DFT results

| formula | system | theory | remark | result |
|---|---|---|---|---|
| F at the Σ13 (431)[-111] symmetric tilt grain boundary in fcc Cu | most stable interstitial site, one solute atom per 0.98 nm² | r2SCAN meta-GGA | this method missed its lab check | segregation energy relative to a substitutional site in bulk Cu (negative = favorable segregation) -1.11 eV |
| otherwise clean (110)-oriented InAs surface | reaction C2H5* → H* + C2H4(g) (β-hydride elimination; the group's β H atom goes to a surface As atom that is three or more bonds from its site) at two bonded surface atoms (In-C2H5 and bare As), 1.57 nm² cell | transition-state theory on rev-vdW-DF2//r²SCAN+rVV10 | not checked against measurements | lg(k/s⁻¹), path start → TS, at 400 °C 4.1; lg(k/s⁻¹), path start → TS, at 550 °C 5.7; lg(k/s⁻¹), path start → TS, at 700 °C 6.8 |
| a-In-Zn-O (cation ratio In:Zn = 1:2) | O atom (bonded to 2 In and 2 Zn; 2.76 Å from the defect) at interstitial H (charge +1; as a hydroxyl; nearest metals Zn at 2.2 Å, In at 2.5 Å, In at 2.7 Å, Zn at 2.8 Å and Zn at 2.9 Å) | HSE06 on r²SCAN geometries | such values missed their lab check; a learned potential made the glass | ¹⁷O QCC (C_Q) 2.96 MHz |
| product complex of the gas-phase silylation Sc(N(CH3)2)3 + Si2H6 → Sc(N(CH3)2)2(SiH3) + SiH3N(CH3)2 | singlet | ωB97X-D3(BJ) | - | ΔS(298 K, 1 bar) relative to separated reactants -169.9 J/(mol K); Hirshfeld partial charge summed over the first reactant's atoms 0.17 e |